Computed values

[LAK + Landauer transport] Σ41 (443)[1-10] symmetric tilt grain boundary in bcc W (remark: the same calculation in r2SCAN missed its lab check): resistance–area product (RA) = 2.25 fΩ m², average reflection probability R = 62.3 %, Landauer–Büttiker conductance per unit area = 0.2770 ×10¹⁵ S/m²